First-principles data

compound; space group; system; functional; remark; density of states within about 0.2 eV of the Fermi level [states/eV per atom]
HfZrTiSe6; P3m1; -; revPBE; doubtful; 0.133
D022 TaGa3; -; -1% (001) biaxial strain; MS2; -; 0.181